[harmonic transition-state theory on optB88-vdW//rev-vdW-DF2] HCOOH + Cl → HCOO + HCl reaction with all species adsorbed on Rh(100) (remark: the same calculation in rev-vdW-DF2 missed its lab check on barriers; freeing the products takes more than this barrier; probably too high; no saddle, and the path may rise further; a reactant or product has no intact minimum): log10 k_fwd (s⁻¹ per site, unit coverages) at 200 °C = 4.5, log10 k_fwd (s⁻¹ per site, unit coverages) at 300 °C = 6.1, log10 k_fwd (s⁻¹ per site, unit coverages) at 400 °C = 7.3
[harmonic transition-state theory on optB88-vdW//rev-vdW-DF2] reaction Ru(Me-amd)2(CO)2* → Ru(CH3NC(CH3)NCH2)(Me-amd)(CO)2* + H* on Ru(0001), Me-amd: N,N'-dimethylacetamidinate (remark: the same calculation in rev-vdW-DF2 missed its lab check on barriers): log10 k_fwd (s⁻¹) at 200 °C = 9.0, log10 k_fwd (s⁻¹) at 300 °C = 9.7, log10 k_fwd (s⁻¹) at 400 °C = 10.3, log10(k_rev/s⁻¹) at 300 °C, per site at unit coverages = 5.5
[harmonic transition-state theory on RPBE//rev-vdW-DF2] elementary step CH3NHCH* → CH3NHC* + H* at the Co/Si-terminated (110) surface of CoSi2: log10 k_fwd (s⁻¹) at 200 °C = 6.0, log10 k_fwd (s⁻¹) at 300 °C = 7.4, log10 k_fwd (s⁻¹) at 400 °C = 8.4, log10(k_rev/s⁻¹) at 300 °C, per site at unit coverages = 8.9
[harmonic transition-state theory on r²SCAN+rVV10//rev-vdW-DF2] CH2CHC + O → CHCHC + OH reaction with all species adsorbed on Pt(111) (remark: the same calculation in rev-vdW-DF2 missed its lab check on barriers): log10 k_fwd (s⁻¹ per site, unit coverages) at 200 °C = -1.4, log10 k_fwd (s⁻¹ per site, unit coverages) at 300 °C = 1.1, log10 k_fwd (s⁻¹ per site, unit coverages) at 400 °C = 2.9, log10(k_rev/s⁻¹) at 300 °C, per site at unit coverages = 3.9
[harmonic transition-state theory on rev-vdW-DF2] reaction Al(Me-amd)(C2H5)* → Al(C2H5)* + Me-amd* on Al/Cu-terminated η2-CuAl(001) (axes b < c < a), Me-amd: N,N'-dimethylacetamidinate (remark: this method missed its lab check on barriers): log10 k_fwd (s⁻¹) at 200 °C = 2.6, log10 k_fwd (s⁻¹) at 300 °C = 4.6, log10 k_fwd (s⁻¹) at 400 °C = 6.0, log10(k_rev/s⁻¹) at 300 °C, per site at unit coverages = 7.1
[harmonic transition-state theory on RPBE//rev-vdW-DF2] chlorine loss from adsorbed SiCl4 (SiCl4* → SiCl3* + Cl*) on the Si-terminated C54-TiSi2(111) slab carrying 3.7 preadsorbed CH3CH(CH3)O/nm², surface cell area 1.36 nm² (remark: the surface itself rearranges; the barrier may be too low, as DFT didn't follow the whole path; may be too fast, as any rise to the separated fragments isn't counted; the reactant is unbound in this method, so this means little): log10 k_fwd (s⁻¹) at 200 °C = 2.1, log10 k_fwd (s⁻¹) at 300 °C = 4.1, log10 k_fwd (s⁻¹) at 400 °C = 5.5
[harmonic transition-state theory on RPBE//rev-vdW-DF2] Al(C2H5)2(CH3O)* → Al(C2H5)2* + CH3O* on aluminum-terminated D0₂₃-phase ZrAl3(110) (remark: a reactant or product has no intact minimum): log10 k_fwd (s⁻¹) at 200 °C = 7.0, log10 k_fwd (s⁻¹) at 300 °C = 8.0, log10 k_fwd (s⁻¹) at 400 °C = 8.7, log10 of the reaction probability per incident gas molecule at 300 °C = -3.9
[harmonic transition-state theory on r²SCAN+rVV10//rev-vdW-DF2] Si3H8* → SiH3SiH2* + SiH3* over CoSi(100) terminated by Co and Si, Cl precoverage 8.5 nm⁻², surface cell area 1.17 nm² (remark: the same calculation in rev-vdW-DF2 missed its lab check on clean surfaces' barriers; the surface itself rearranges; it may split as it lands; the energy of spin polarization is rev-vdW-DF2's; no saddle, and the path may rise further; the slab's lower magnetic state isn't used): log10 k_fwd (s⁻¹) at 200 °C = -18.0, log10 k_fwd (s⁻¹) at 300 °C = -12.4, log10 k_fwd (s⁻¹) at 400 °C = -8.5
[harmonic transition-state theory on rev-vdW-DF2] dissociation of adsorbed (CH3)2NNH2 into adsorbed CH3N(CH2)NH2 and H on (CH3)3CN-precovered Mo(110) (2.9 (CH3)3CN per nm²), surface cell area 1.75 nm² (remark: this method missed its lab check on clean surfaces' barriers; may be too fast, as any rise to the separated fragments isn't counted): log10 k_fwd (s⁻¹) at 200 °C = 8.8, log10 k_fwd (s⁻¹) at 300 °C = 9.3, log10 k_fwd (s⁻¹) at 400 °C = 9.6
[harmonic transition-state theory on optB88-vdW//rev-vdW-DF2] reaction IrCp(CO)2* → Ir(CO)2* + (Cp)* on Ir(111) precovered with 3.7 NH per nm², surface cell area 1.61 nm² (remark: the same calculation in rev-vdW-DF2 missed its lab check on clean surfaces' barriers; an adsorbate's ring lies on the surface, and has nearly left its metal; the layer has a lower arrangement that the search missed; the search may have missed a lower arrangement of the layer; may be too fast, as any rise to the separated fragments isn't counted): log10 k_fwd (s⁻¹) at 200 °C = 9.3, log10 k_fwd (s⁻¹) at 300 °C = 10.1, log10 k_fwd (s⁻¹) at 400 °C = 10.7
[harmonic transition-state theory on rev-vdW-DF2] the reaction cyclo[CH(SiCl3)CHCHCHCH]* → cyclo[CH(SiCl2)CHCHCHCH]* + Cl* on Si/Ti-terminated Ti5Si3(0001) (remark: this method missed its lab check on barriers; the program warned about an electronic state): log10 k_fwd (s⁻¹) at 200 °C = 7.9, log10 k_fwd (s⁻¹) at 300 °C = 8.8, log10 k_fwd (s⁻¹) at 400 °C = 9.4, log10(k_rev/s⁻¹) at 300 °C, per site at unit coverages = -16.1, log10 of the reaction probability per incident gas molecule at 300 °C = 0.0
[harmonic transition-state theory on r²SCAN+rVV10//rev-vdW-DF2] reaction Ni(CH2CHCH2)(Cp)* → Ni(cyclo[CCHCHCHCH])(CH2CHCH2)* + H* on Ni/Si-terminated NiSi(111) precovered with 3.5 CH3 per nm², surface cell area 1.16 nm² (remark: the same calculation in rev-vdW-DF2 missed its lab check on clean surfaces' barriers; the layer rearranges into a higher form than its reference, and a lower one may exist; the barrier may be far too high, as the path may not begin at the reactant's lowest pose; may be too fast, as any rise to the separated fragments isn't counted): log10 k_fwd (s⁻¹) at 200 °C = 1.2, log10 k_fwd (s⁻¹) at 300 °C = 3.3, log10 k_fwd (s⁻¹) at 400 °C = 4.8
[harmonic transition-state theory on optB88-vdW//rev-vdW-DF2] the reaction SiBrCl2* → SiCl2* + Br* on Mo/Si-terminated tetragonal MoSi2(110) (remark: the same calculation in rev-vdW-DF2 missed its lab check on barriers): log10 k_fwd (s⁻¹) at 200 °C = 12.8, log10 k_fwd (s⁻¹) at 300 °C = 12.8, log10 k_fwd (s⁻¹) at 400 °C = 12.8, log10(k_rev/s⁻¹) at 300 °C, per site at unit coverages = 11.4
[harmonic transition-state theory on optB88-vdW//rev-vdW-DF2] reaction HfCpCl3* + H* → HfCl3* + CpH* on Si-terminated HfSi(210) (axes b < c < a) (remark: the same calculation in rev-vdW-DF2 missed its lab check on barriers; only an estimate, as no saddle converged): log10 k_fwd (s⁻¹ per site, unit coverages) at 200 °C = -12.5, log10 k_fwd (s⁻¹ per site, unit coverages) at 300 °C = -8.1, log10 k_fwd (s⁻¹ per site, unit coverages) at 400 °C = -5.0, log10(k_rev/s⁻¹) at 300 °C, per site at unit coverages = -2.4
[harmonic transition-state theory on r²SCAN+rVV10//rev-vdW-DF2] reaction SiH2SiH2* → 2 SiH2* on Si-terminated ZrSi2(021) (axes c < a < b) (remark: the same calculation in rev-vdW-DF2 missed its lab check on barriers; a much lower path may exist): log10 k_fwd (s⁻¹) at 200 °C = -5.6, log10 k_fwd (s⁻¹) at 300 °C = -2.3, log10 k_fwd (s⁻¹) at 400 °C = 0.0, log10(k_rev/s⁻¹) at 300 °C, per site at unit coverages = -0.7
[harmonic transition-state theory on RPBE//rev-vdW-DF2] elementary step Hf(NH3)Cl3* → Hf(NH2)Cl3* + H* at the Hf/N-terminated (100) surface of HfN (remark: the barrier may be too low, as DFT didn't follow the whole path): log10 k_fwd (s⁻¹) at 200 °C = 10.4, log10 k_fwd (s⁻¹) at 300 °C = 10.7, log10 k_fwd (s⁻¹) at 400 °C = 10.9, log10(k_rev/s⁻¹) at 300 °C, per site at unit coverages = -2.7